Relaxed structures from a DFT study of these cases:
- atomic S on the Si-terminated IrSi(011) surface; axes b < a < c, 1.3 S atoms/nm²
- subsurface interstitial S under the Si-terminated IrSi(011) surface; axes b < a < c, 1.3 S atoms/nm²
- inward diffusion of S at the Si-terminated IrSi(011) surface; axes b < a < c, 1.3 S atoms/nm²
- outward diffusion of S at the Si-terminated IrSi(011) surface; axes b < a < c, 1.3 S atoms/nm²
- the transition state for diffusion of S into the Si-terminated IrSi(011) surface; axes b < a < c, 1.3 S atoms/nm²

They can include metastable forms, forms that only their symmetry keeps from distorting, and reference structures, such as a clean host or a free molecule. Many lattices were held, and may come from another functional. Learned potentials proposed many of the starting structures, and made any amorphous part.

A slab (32 Ir, 1 S and 32 Si atoms), relaxed in rev-vdW-DF2 with the first 20 atoms held:
65
Lattice="9.0045 0 0 -2.1388 8.7468 0 0 0 24.1" pbc="T T F"
Si 1.628 0.965 5.5
Si 7.384 2.563 5.5
Si 5.061 5.339 5.5
Si 1.812 6.936 5.5
Ir 3.87 0.513 6.288
Ir 8.356 0.492 6.288
Ir 2.784 4.865 6.288
Ir 7.303 4.887 6.288
Ir 0.675 2.987 6.55
Ir 5.194 3.008 6.55
Ir -0.377 7.381 6.55
Ir 4.108 7.36 6.55
Si 6.166 0.937 7.338
Si 2.918 2.535 7.338
Si 0.594 5.311 7.338
Si 6.351 6.908 7.338
Si 2.835 0.018 8.418
Si 8.591 1.615 8.418
Si 6.268 4.391 8.418
Si 3.02 5.989 8.418
Ir -0.481 3.931 9.227
Ir 4 3.91 9.241
Ir -1.569 8.281 9.245
Ir 2.956 8.303 9.248
Ir 0.841 6.431 9.445
Ir 1.886 2.034 9.488
Ir 6.423 2.061 9.461
Ir 5.316 6.403 9.452
Si 4.158 1.596 10.227
Si -1.432 5.95 10.215
Si 5.235 8.725 10.249
Si 1.79 4.356 10.261
Si 0.734 0.738 11.336
Si 4.187 5.073 11.337
Si 1.861 7.844 11.34
Si 7.485 3.472 11.356
Ir 5.175 3.004 12.12
Ir -0.432 7.391 12.051
Ir 4.114 7.389 12.112
Ir 0.702 3.01 12.248
Ir 3.033 1.134 12.29
Ir 7.551 1.158 12.344
Ir 1.987 5.532 12.35
Ir 6.493 5.504 12.298
Si 2.997 3.451 13.129
Si 6.389 7.818 13.105
Si 5.273 0.683 13.164
Si -0.29 5.094 13.19
Si -0.113 8.475 14.211
Si -0.414 2.476 14.331
Si 5.465 4.155 14.253
Si 3.035 6.895 14.291
Ir 1.892 2.094 14.949
Ir 5.358 6.476 14.912
Ir 6.33 2.009 15.011
Ir 0.785 6.36 15.044
Ir 8.794 0.191 15.164
Ir 3.241 4.578 15.167
Ir 4.249 0.151 15.255
Ir 7.676 4.523 15.263
Si 0.957 4.114 15.826
Si -1.396 6.891 15.823
Si 4.369 8.477 15.846
Si 4.316 2.675 16.073
S 2.914 1.279 16.983

A slab (32 Ir, 1 S and 32 Si atoms), relaxed in rev-vdW-DF2 with the first 20 atoms held:
65
Lattice="9.0045 0 0 -2.1388 8.7468 0 0 0 24.1" pbc="T T F"
Si 1.628 0.965 5.5
Si 7.384 2.563 5.5
Si 5.061 5.339 5.5
Si 1.812 6.936 5.5
Ir 3.87 0.513 6.288
Ir 8.356 0.492 6.288
Ir 2.784 4.865 6.288
Ir 7.303 4.887 6.288
Ir 0.675 2.987 6.55
Ir 5.194 3.008 6.55
Ir -0.377 7.381 6.55
Ir 4.108 7.36 6.55
Si 6.166 0.937 7.338
Si 2.918 2.535 7.338
Si 0.594 5.311 7.338
Si 6.351 6.908 7.338
Si 2.835 0.018 8.418
Si 8.591 1.615 8.418
Si 6.268 4.391 8.418
Si 3.02 5.989 8.418
Ir -0.476 3.933 9.241
Ir 4 3.91 9.244
Ir -1.564 8.281 9.246
Ir 2.955 8.3 9.236
Ir 6.415 2.063 9.442
Ir 1.882 2.032 9.469
Ir 0.848 6.427 9.476
Ir 5.317 6.409 9.465
Si 4.145 1.579 10.208
Si -1.428 5.967 10.232
Si 5.232 8.731 10.24
Si 1.802 4.357 10.277
Si 0.75 0.693 11.344
Si 7.445 3.474 11.332
Si 4.186 5.108 11.328
Si 1.869 7.834 11.34
Ir 5.15 3.006 12.046
Ir 4.097 7.416 12.15
Ir 0.67 3.015 12.161
Ir -0.407 7.359 12.158
Ir 3.042 1.113 12.275
Ir 7.554 1.153 12.32
Ir 6.467 5.507 12.297
Ir 2.035 5.495 12.426
Si 2.991 3.39 13.091
Si -0.306 5.046 13.143
Si 5.278 0.732 13.161
Si 6.388 7.834 13.15
Si 5.409 4.127 14.243
Si -0.408 2.475 14.313
Si 3.022 6.95 14.293
Si -0.147 8.561 14.304
Ir 1.941 2.147 14.882
Ir 0.731 6.395 14.927
Ir 5.358 6.495 14.919
Ir 6.339 1.999 14.992
Ir 3.155 4.711 15.076
Ir 4.21 0.196 15.223
Ir 8.779 0.229 15.215
Ir 7.641 4.531 15.192
Si 0.903 4.101 15.81
Si -1.405 6.894 15.818
Si 4.343 8.493 15.843
Si 4.139 2.51 15.959
S 4.016 4.135 17.295

A slab (32 Ir, 1 S and 32 Si atoms), relaxed in rev-vdW-DF2 with the first 20 atoms held:
65
Lattice="9.0045 0 0 -2.1388 8.7468 0 0 0 24.1" pbc="T T F"
Si 1.628 0.965 5.5
Si 7.384 2.563 5.5
Si 5.061 5.339 5.5
Si 1.812 6.936 5.5
Ir 3.87 0.513 6.288
Ir 8.356 0.492 6.288
Ir 2.784 4.865 6.288
Ir 7.303 4.887 6.288
Ir 0.675 2.987 6.55
Ir 5.194 3.008 6.55
Ir -0.377 7.381 6.55
Ir 4.108 7.36 6.55
Si 6.166 0.937 7.338
Si 2.918 2.535 7.338
Si 0.594 5.311 7.338
Si 6.351 6.908 7.338
Si 2.835 0.018 8.418
Si 8.591 1.615 8.418
Si 6.268 4.391 8.418
Si 3.02 5.989 8.418
Ir -0.483 3.931 9.247
Ir 4.003 3.905 9.224
Ir -1.57 8.282 9.243
Ir 2.956 8.308 9.23
Ir 1.886 2.026 9.469
Ir 6.41 2.065 9.454
Ir 0.838 6.437 9.452
Ir 5.32 6.403 9.466
Si 4.151 1.596 10.233
Si 1.804 4.348 10.245
Si -1.434 5.961 10.238
Si 5.236 8.73 10.248
Si 7.437 3.445 11.346
Si 4.196 5.063 11.334
Si 1.862 7.838 11.325
Si 0.746 0.681 11.351
Ir 0.665 3.003 12.144
Ir -0.393 7.362 12.132
Ir 4.082 7.404 12.109
Ir 5.167 3.006 12.162
Ir 3.053 1.134 12.303
Ir 7.565 1.114 12.348
Ir 2.02 5.485 12.332
Ir 6.472 5.504 12.328
Si -0.288 5.02 13.131
Si 5.249 0.644 13.22
Si 2.973 3.438 13.165
Si 6.365 7.78 13.198
Si -0.07 8.518 14.221
Si -0.363 2.453 14.307
Si 5.526 4.113 14.346
Si 3.228 6.796 14.279
Ir 0.925 6.354 14.842
Ir 1.98 2.063 14.949
Ir 6.375 1.902 14.981
Ir 5.463 6.42 15.13
Ir 8.865 0.183 15.209
Ir 3.284 4.537 15.249
Ir 7.758 4.567 15.244
Ir 4.264 0.074 15.524
Si 0.971 4.038 15.832
Si 4.215 2.443 15.855
Si 4.447 8.412 15.9
Si -1.214 6.928 15.979
S 0.812 7.404 17.016

A slab (32 Ir, 1 S and 32 Si atoms), relaxed in rev-vdW-DF2 with the first 20 atoms held:
65
Lattice="9.0045 0 0 -2.1388 8.7468 0 0 0 24.1" pbc="T T F"
Si 1.628 0.965 5.5
Si 7.384 2.563 5.5
Si 5.061 5.339 5.5
Si 1.812 6.936 5.5
Ir 3.87 0.513 6.288
Ir 8.356 0.492 6.288
Ir 2.784 4.865 6.288
Ir 7.303 4.887 6.288
Ir 0.675 2.987 6.55
Ir 5.194 3.008 6.55
Ir -0.377 7.381 6.55
Ir 4.108 7.36 6.55
Si 6.166 0.937 7.338
Si 2.918 2.535 7.338
Si 0.594 5.311 7.338
Si 6.351 6.908 7.338
Si 2.835 0.018 8.418
Si 8.591 1.615 8.418
Si 6.268 4.391 8.418
Si 3.02 5.989 8.418
Ir -0.496 3.929 9.243
Ir 3.997 3.895 9.217
Ir -1.566 8.276 9.23
Ir 2.95 8.312 9.241
Ir 1.881 2.007 9.438
Ir 5.315 6.402 9.431
Ir 6.397 2.065 9.467
Ir 0.841 6.422 9.508
Si 7.414 0.005 10.207
Si 1.791 4.284 10.173
Si 4.121 1.599 10.274
Si -1.451 5.974 10.257
Si 7.432 3.444 11.346
Si 4.173 5.054 11.329
Si 1.832 7.858 11.34
Si 0.792 0.646 11.365
Ir 4.108 7.425 11.916
Ir 0.683 2.973 12.112
Ir 5.163 3.046 12.189
Ir 1.887 5.535 12.183
Ir -0.384 7.358 12.239
Ir 7.593 1.122 12.328
Ir 6.448 5.521 12.346
Ir 3.094 1.1 12.386
Si 5.322 0.755 13.198
Si -0.352 4.967 13.158
Si 6.458 7.808 13.239
Si 2.939 3.38 13.259
Si 3.85 7.249 14.185
Si -0.127 2.362 14.324
Si 5.711 4.002 14.38
S 2.255 5.931 14.408
Si 0.052 8.26 14.474
Ir 6.601 1.823 15.044
Ir 2.142 1.881 15.161
Ir 8.958 0.075 15.334
Ir -1.038 4.419 15.335
Ir 5.603 6.238 15.283
Ir 3.51 4.319 15.444
Ir 2.319 8.73 15.376
Si 4.458 2.256 15.964
Si 1.114 3.838 16.107
Ir 0.866 6.351 16.091
Si -1.341 6.797 16.242
Si 4.585 8.351 16.258

A slab (32 Ir, 1 S and 32 Si atoms), relaxed in rev-vdW-DF2 with the first 20 atoms held:
65
Lattice="9.0045 0 0 -2.1388 8.7468 0 0 0 24.1" pbc="T T F"
Si 1.628 0.965 5.5
Si 7.384 2.563 5.5
Si 5.061 5.339 5.5
Si 1.812 6.936 5.5
Ir 3.87 0.513 6.288
Ir 8.356 0.492 6.288
Ir 2.784 4.865 6.288
Ir 7.303 4.887 6.288
Ir 0.675 2.987 6.55
Ir 5.194 3.008 6.55
Ir -0.377 7.381 6.55
Ir 4.108 7.36 6.55
Si 6.166 0.937 7.338
Si 2.918 2.535 7.338
Si 0.594 5.311 7.338
Si 6.351 6.908 7.338
Si 2.835 0.018 8.418
Si 8.591 1.615 8.418
Si 6.268 4.391 8.418
Si 3.02 5.989 8.418
Ir -0.484 3.922 9.21
Ir 4.006 3.927 9.24
Ir -1.558 8.285 9.24
Ir 2.93 8.323 9.194
Ir 1.892 2.061 9.448
Ir 0.851 6.422 9.416
Ir 6.404 2.049 9.457
Ir 5.315 6.423 9.467
Si -1.442 5.91 10.213
Si 4.123 1.584 10.305
Si 1.82 4.381 10.305
Si 5.226 8.731 10.312
Si 0.867 0.686 11.306
Si 7.569 3.363 11.346
Si 2.069 7.739 11.331
Si 4.304 4.978 11.375
Ir -0.295 7.297 11.911
Ir 0.82 2.936 12.179
Ir 5.288 2.914 12.188
Ir 4.234 7.269 12.293
Ir 6.668 5.39 12.376
Ir 3.236 1 12.498
Ir 7.735 1.035 12.459
Ir 2.113 5.438 12.477
Si 6.506 7.668 13.144
Si -0.126 4.981 13.241
Si 5.471 0.6 13.339
Si 3.105 3.346 13.275
S 0.082 8.181 14.055
Si 5.75 3.991 14.333
Si -0.014 2.367 14.373
Si 3.326 6.727 14.46
Ir 5.671 6.338 15.068
Ir 0.155 0.068 15.193
Ir 6.716 1.845 15.151
Ir 1.075 6.318 15.22
Ir -1.015 4.399 15.346
Ir 3.504 4.448 15.334
Ir 2.215 1.955 15.371
Ir 4.609 0.014 15.577
Si 4.566 2.43 15.929
Si 1.222 3.994 16.01
Si 4.757 8.335 15.985
Si -1.244 6.62 16.184
Si 0.203 8.566 16.628

A slab (32 Ir, 1 S and 32 Si atoms), relaxed in rev-vdW-DF2 with the first 20 atoms held:
65
Lattice="9.0045 0 0 -2.1388 8.7468 0 0 0 24.1" pbc="T T F"
Si 1.628 0.965 5.5
Si 7.384 2.563 5.5
Si 5.061 5.339 5.5
Si 1.812 6.936 5.5
Ir 3.87 0.513 6.288
Ir 8.356 0.492 6.288
Ir 2.784 4.865 6.288
Ir 7.303 4.887 6.288
Ir 0.675 2.987 6.55
Ir 5.194 3.008 6.55
Ir -0.377 7.381 6.55
Ir 4.108 7.36 6.55
Si 6.166 0.937 7.338
Si 2.918 2.535 7.338
Si 0.594 5.311 7.338
Si 6.351 6.908 7.338
Si 2.835 0.018 8.418
Si 8.591 1.615 8.418
Si 6.268 4.391 8.418
Si 3.02 5.989 8.418
Ir -1.605 8.271 9.111
Ir -0.492 3.925 9.25
Ir 4.012 3.906 9.239
Ir 2.906 8.294 9.247
Ir 1.825 2.104 9.317
Ir 0.79 6.459 9.446
Ir 6.427 2.036 9.459
Ir 5.31 6.398 9.46
Si 1.818 4.434 10.273
Si 7.561 5.895 10.299
Si 5.126 8.71 10.337
Si 4.182 1.571 10.359
Si 4.354 4.861 11.388
Si 2.06 7.634 11.4
Si -1.584 8.624 11.386
S 1.607 1.7 11.536
Si 7.69 3.31 11.459
Ir 5.405 2.883 12.247
Ir 4.24 7.139 12.215
Ir 6.659 5.401 12.44
Ir -0.091 7.209 12.396
Ir 2.188 5.165 12.509
Ir 7.755 0.865 12.576
Ir 3.436 0.897 12.672
Ir 0.521 2.921 13.046
Si 5.622 0.409 13.425
Si 3.224 3.233 13.437
Si -0.168 5.098 13.362
Si 6.473 7.542 13.555
Si 3.463 6.488 14.428
Si 5.794 3.702 14.475
Si 0.153 8.181 14.578
Si -0.075 1.923 15.045
Ir 1.157 6.031 15.196
Ir 2.294 1.727 15.306
Ir -0.965 4.137 15.341
Ir 6.667 1.567 15.405
Ir 5.718 5.999 15.356
Ir 2.416 8.53 15.415
Ir 3.605 4.236 15.511
Ir -2.024 8.449 15.688
Si 1.318 3.791 16.025
Si 4.513 2.133 16.119
Si 4.623 7.981 16.142
Si -0.996 6.392 16.155

A slab (32 Ir, 1 S and 32 Si atoms), relaxed in rev-vdW-DF2 with the first 20 atoms held:
65
Lattice="9.0045 0 0 -2.1388 8.7468 0 0 0 24.1" pbc="T T F"
Si 1.628 0.965 5.5
Si 7.384 2.563 5.5
Si 5.061 5.339 5.5
Si 1.812 6.936 5.5
Ir 3.87 0.513 6.288
Ir 8.356 0.492 6.288
Ir 2.784 4.865 6.288
Ir 7.303 4.887 6.288
Ir 0.675 2.987 6.55
Ir 5.194 3.008 6.55
Ir -0.377 7.381 6.55
Ir 4.108 7.36 6.55
Si 6.166 0.937 7.338
Si 2.918 2.535 7.338
Si 0.594 5.311 7.338
Si 6.351 6.908 7.338
Si 2.835 0.018 8.418
Si 8.591 1.615 8.418
Si 6.268 4.391 8.418
Si 3.02 5.989 8.418
Ir -1.563 8.271 9.143
Ir 2.924 8.3 9.231
Ir -0.496 3.922 9.303
Ir 4.008 3.943 9.271
Ir 1.866 2.095 9.421
Ir 0.828 6.412 9.42
Ir 6.41 2.025 9.507
Ir 5.334 6.415 9.498
Si 4.11 1.607 10.138
Si -1.441 5.946 10.349
Si 1.842 4.412 10.368
Si 5.226 8.702 10.375
Si 0.82 0.729 11.086
Si 2.143 7.491 11.334
Si 7.487 3.351 11.406
Si 4.396 4.891 11.44
Ir 0.71 3.057 12.147
Ir -0.123 7.01 12.091
S 3.797 0.985 12.306
Ir 4.314 7.24 12.361
Ir 7.904 0.96 12.527
Ir 5.309 2.838 12.504
Ir 6.619 5.319 12.529
Ir 2.255 5.325 12.586
Ir 1.702 0.742 13.218
Si 6.723 7.608 13.345
Si -0.042 5.027 13.408
Si 5.769 0.481 13.577
Si 3.243 3.453 13.659
Si 0.19 2.37 14.5
Si 5.932 3.941 14.592
Si 3.556 6.634 14.592
Si 0.485 8.323 15.03
Ir 6.952 1.803 15.292
Ir 5.878 6.267 15.273
Ir 1.339 6.172 15.378
Ir 0.294 0.013 15.453
Ir 2.477 1.998 15.516
Ir -0.823 4.349 15.523
Ir 4.817 0 15.668
Ir 3.772 4.449 15.714
Si -0.924 6.651 16.126
Si 4.794 2.346 16.201
Si 1.422 3.947 16.19
Si 4.936 8.259 16.153

A slab (32 Ir, 1 S and 32 Si atoms), relaxed in rev-vdW-DF2 with the first 20 atoms held:
65
Lattice="9.0045 0 0 -2.1388 8.7468 0 0 0 24.1" pbc="T T F"
Si 1.628 0.965 5.5
Si 7.384 2.563 5.5
Si 5.061 5.339 5.5
Si 1.812 6.936 5.5
Ir 3.87 0.513 6.288
Ir 8.356 0.492 6.288
Ir 2.784 4.865 6.288
Ir 7.303 4.887 6.288
Ir 0.675 2.987 6.55
Ir 5.194 3.008 6.55
Ir -0.377 7.381 6.55
Ir 4.108 7.36 6.55
Si 6.166 0.937 7.338
Si 2.918 2.535 7.338
Si 0.594 5.311 7.338
Si 6.351 6.908 7.338
Si 2.835 0.018 8.418
Si 8.591 1.615 8.418
Si 6.268 4.391 8.418
Si 3.02 5.989 8.418
Ir 3.952 3.876 9.072
Ir 2.946 8.305 9.249
Ir -0.541 3.934 9.298
Ir 5.249 6.446 9.303
Ir -1.582 8.271 9.269
Ir 1.882 1.998 9.473
Ir 6.364 2.085 9.467
Ir 0.859 6.427 9.456
Si 7.399 0.071 10.338
Si 4.135 1.491 10.318
Si 1.734 4.342 10.301
Si -1.322 5.997 10.418
Si 0.963 0.46 11.434
Si 4.029 4.033 11.37
S 5.179 5.775 11.441
Si 2.074 7.71 11.428
Si 7.639 3.226 11.451
Ir 0.853 2.796 12.217
Ir -0.099 7.212 12.389
Ir 3.235 1.026 12.491
Ir 5.53 2.717 12.534
Ir 2.29 5.241 12.488
Ir 7.829 0.844 12.563
Ir 4.114 7.374 12.56
Ir 6.909 5.243 12.758
Si 0.155 4.82 13.359
Si 5.363 0.554 13.548
Si 6.717 7.65 13.469
Si 3.077 3.209 13.554
Si 0.022 2.226 14.455
Si 5.737 3.937 14.604
Si 0.269 8.309 14.565
Si 3.392 6.634 14.678
Ir 6.715 1.773 15.219
Ir 1.153 6.116 15.239
Ir -0.993 4.309 15.35
Ir 5.728 6.269 15.287
Ir 2.295 1.835 15.383
Ir 0.159 0.014 15.525
Ir 3.563 4.362 15.553
Ir 2.437 8.679 15.677
Si 1.228 3.837 16.102
Si -1.013 6.649 16.054
Si 4.742 8.267 16.113
Si 4.559 2.284 16.165

A slab (32 Ir, 1 S and 32 Si atoms), relaxed in rev-vdW-DF2 with the first 20 atoms held:
65
Lattice="9.0045 0 0 -2.1388 8.7468 0 0 0 24.1" pbc="T T F"
Si 1.628 0.965 5.5
Si 7.384 2.563 5.5
Si 5.061 5.339 5.5
Si 1.812 6.936 5.5
Ir 3.87 0.513 6.288
Ir 8.356 0.492 6.288
Ir 2.784 4.865 6.288
Ir 7.303 4.887 6.288
Ir 0.675 2.987 6.55
Ir 5.194 3.008 6.55
Ir -0.377 7.381 6.55
Ir 4.108 7.36 6.55
Si 6.166 0.937 7.338
Si 2.918 2.535 7.338
Si 0.594 5.311 7.338
Si 6.351 6.908 7.338
Si 2.835 0.018 8.418
Si 8.591 1.615 8.418
Si 6.268 4.391 8.418
Si 3.02 5.989 8.418
Ir -0.471 3.931 9.24
Ir -1.578 8.296 9.247
Ir 2.949 8.303 9.23
Ir 4.015 3.91 9.252
Ir 1.9 2.038 9.444
Ir 0.831 6.444 9.431
Ir 6.409 2.051 9.463
Ir 5.334 6.404 9.466
Si 4.13 1.566 10.238
Si -1.422 5.96 10.244
Si 1.832 4.395 10.256
Si 5.229 8.722 10.265
Si 0.8 0.657 11.346
Si 7.44 3.436 11.325
Si 1.91 7.783 11.342
Si 4.238 5.038 11.355
Ir 0.675 3.004 12.009
Ir 5.2 2.941 12.106
Ir -0.357 7.348 12.141
Ir 4.141 7.35 12.133
Ir 3.067 1.103 12.353
Ir 7.594 1.1 12.405
Ir 2.082 5.43 12.421
Ir 6.53 5.474 12.359
Si 5.284 0.576 13.209
Si -0.201 5.045 13.18
Si 6.429 7.76 13.241
Si 3.006 3.346 13.265
Si 0.104 2.278 14.168
Si 5.625 4.017 14.211
Si 3.343 6.693 14.339
Si 0.127 8.384 14.308
Ir 1.068 6.275 15.098
Ir 5.635 6.258 15.143
Ir 2.186 1.877 15.248
S 7.038 2.418 15.176
Ir 8.98 0.063 15.314
Ir 3.548 4.355 15.344
Ir -0.986 4.482 15.344
Ir 2.373 8.736 15.355
Si 1.222 3.973 15.879
Si -1.122 6.804 15.924
Si 4.512 7.996 16.19
Si 4.21 2.281 16.4
Ir 6.262 1.387 16.934

A slab (32 Ir, 1 S and 32 Si atoms), relaxed in rev-vdW-DF2 with the first 20 atoms held:
65
Lattice="9.0045 0 0 -2.1388 8.7468 0 0 0 24.1" pbc="T T F"
Si 1.628 0.965 5.5
Si 7.384 2.563 5.5
Si 5.061 5.339 5.5
Si 1.812 6.936 5.5
Ir 3.87 0.513 6.288
Ir 8.356 0.492 6.288
Ir 2.784 4.865 6.288
Ir 7.303 4.887 6.288
Ir 0.675 2.987 6.55
Ir 5.194 3.008 6.55
Ir -0.377 7.381 6.55
Ir 4.108 7.36 6.55
Si 6.166 0.937 7.338
Si 2.918 2.535 7.338
Si 0.594 5.311 7.338
Si 6.351 6.908 7.338
Si 2.835 0.018 8.418
Si 8.591 1.615 8.418
Si 6.268 4.391 8.418
Si 3.02 5.989 8.418
Ir -0.473 3.933 9.24
Ir 2.949 8.304 9.228
Ir 4.015 3.908 9.253
Ir -1.576 8.293 9.252
Ir 1.897 2.04 9.447
Ir 0.833 6.444 9.431
Ir 6.414 2.049 9.468
Ir 5.332 6.403 9.465
Si 4.132 1.57 10.231
Si -1.423 5.961 10.239
Si 1.829 4.393 10.253
Si 5.229 8.719 10.26
Si 0.786 0.678 11.345
Si 7.429 3.449 11.327
Si 1.899 7.795 11.338
Si 4.225 5.046 11.355
Ir 0.664 3.023 12.014
Ir 5.189 2.952 12.105
Ir -0.374 7.362 12.119
Ir 4.13 7.363 12.124
Ir 3.052 1.117 12.34
Ir 7.582 1.119 12.394
Ir 2.068 5.447 12.41
Ir 6.514 5.486 12.35
Si 5.278 0.599 13.197
Si -0.217 5.065 13.179
Si 6.418 7.775 13.226
Si 2.989 3.361 13.258
Si 0.058 2.301 14.171
Si 5.609 4.025 14.21
Si 3.328 6.717 14.33
Si 0.11 8.406 14.287
Ir 1.053 6.305 15.079
Ir 5.619 6.276 15.128
Ir 2.158 1.896 15.233
S 7.006 2.468 15.224
Ir 4.498 0.013 15.337
Ir 8.959 0.083 15.299
Ir 3.526 4.379 15.336
Ir -0.996 4.516 15.353
Si 1.208 3.999 15.866
Si -1.136 6.834 15.916
Si 4.508 8.036 16.161
Si 4.166 2.301 16.403
Ir 6.208 1.402 16.953

A slab (32 Ir, 1 S and 32 Si atoms), relaxed in rev-vdW-DF2 with the first 20 atoms held:
65
Lattice="9.0045 0 0 -2.1388 8.7468 0 0 0 24.1" pbc="T T F"
Si 1.628 0.965 5.5
Si 7.384 2.563 5.5
Si 5.061 5.339 5.5
Si 1.812 6.936 5.5
Ir 3.87 0.513 6.288
Ir 8.356 0.492 6.288
Ir 2.784 4.865 6.288
Ir 7.303 4.887 6.288
Ir 0.675 2.987 6.55
Ir 5.194 3.008 6.55
Ir -0.377 7.381 6.55
Ir 4.108 7.36 6.55
Si 6.166 0.937 7.338
Si 2.918 2.535 7.338
Si 0.594 5.311 7.338
Si 6.351 6.908 7.338
Si 2.835 0.018 8.418
Si 8.591 1.615 8.418
Si 6.268 4.391 8.418
Si 3.02 5.989 8.418
Ir -0.511 3.951 9.113
Ir 4.019 3.911 9.25
Ir -1.562 8.324 9.25
Ir 2.907 8.294 9.288
Ir 1.868 2.062 9.443
Ir 6.349 2.051 9.371
Ir 5.313 6.475 9.415
Ir 0.834 6.406 9.485
Si 4.037 1.543 10.327
Si 1.863 4.355 10.361
Si -1.455 6.055 10.366
Si 5.276 8.713 10.386
Si 4.468 5.204 11.231
Si -0.89 3.739 11.351
Si 2.147 7.645 11.447
Si 1.064 0.392 11.457
S 6.599 2.304 11.661
Ir 0.951 2.694 12.31
Ir 4.762 3.32 12.435
Ir 0.002 7.103 12.407
Ir 4.271 7.213 12.437
Ir 3.359 0.94 12.558
Ir 2.389 5.124 12.589
Ir 6.777 5.287 12.579
Ir 7.931 0.733 12.704
Si 0.079 4.829 13.409
Si 6.786 7.482 13.43
Si 5.482 0.422 13.576
Si 2.838 3.054 13.759
Si 0.017 2.113 14.544
Si 5.693 3.763 14.586
Si 3.416 6.493 14.601
Si 0.27 8.196 14.603
Ir 6.698 1.644 15.326
Ir 1.147 6.005 15.267
Ir 5.731 6.083 15.264
Ir -1.01 4.157 15.366
Ir -2.01 8.6 15.478
Ir 2.255 1.692 15.564
Ir 3.526 4.248 15.685
Ir 2.455 8.528 15.658
Si -1.032 6.509 16.073
Si 4.735 8.079 16.106
Si 4.546 2.155 16.207
Si 1.196 3.749 16.197

A slab (32 Ir, 1 S and 32 Si atoms), relaxed in rev-vdW-DF2 with the first 20 atoms held:
65
Lattice="9.0045 0 0 -2.1388 8.7468 0 0 0 24.1" pbc="T T F"
Si 1.628 0.965 5.5
Si 7.384 2.563 5.5
Si 5.061 5.339 5.5
Si 1.812 6.936 5.5
Ir 3.87 0.513 6.288
Ir 8.356 0.492 6.288
Ir 2.784 4.865 6.288
Ir 7.303 4.887 6.288
Ir 0.675 2.987 6.55
Ir 5.194 3.008 6.55
Ir -0.377 7.381 6.55
Ir 4.108 7.36 6.55
Si 6.166 0.937 7.338
Si 2.918 2.535 7.338
Si 0.594 5.311 7.338
Si 6.351 6.908 7.338
Si 2.835 0.018 8.418
Si 8.591 1.615 8.418
Si 6.268 4.391 8.418
Si 3.02 5.989 8.418
Ir -1.577 8.287 9.129
Ir -0.487 3.957 9.192
Ir 2.949 8.306 9.195
Ir 4.025 3.911 9.315
Ir 6.438 2.056 9.437
Ir 0.82 6.439 9.449
Ir 1.896 2.032 9.484
Ir 5.32 6.426 9.484
Si 4.168 1.558 10.221
Si -1.432 5.989 10.321
Si 5.236 8.71 10.275
Si 1.782 4.362 10.353
Si 0.915 0.476 11.285
Si 7.571 3.445 11.316
Si 1.968 7.682 11.289
Si 4.243 5.148 11.38
Ir 5.147 3.029 11.952
Ir 0.715 2.91 12.249
Ir 3.048 1.085 12.267
Ir -0.23 7.244 12.302
Ir 7.865 0.911 12.367
Ir 4.126 7.334 12.359
Ir 2.112 5.368 12.519
Ir 6.615 5.41 12.468
Si 3.04 3.301 13.264
Si -0.165 4.922 13.327
Si 6.567 7.687 13.345
Si 4.769 0.094 13.462
S 6.117 1.695 13.522
Si -0.064 2.293 14.49
Si 5.714 4.067 14.486
Si 0.093 8.316 14.491
Si 3.331 6.647 14.586
Ir 2.244 1.874 15.185
Ir 1.04 6.159 15.235
Ir 5.645 6.335 15.217
Ir 3.502 4.356 15.336
Ir 0.039 0.06 15.427
Ir 7.937 4.33 15.44
Ir 6.632 1.875 15.678
Ir 2.312 8.657 15.716
Si 1.206 3.883 16
Si -1.119 6.694 16.056
Si 4.388 2.322 16.184
Si 4.632 8.259 16.168
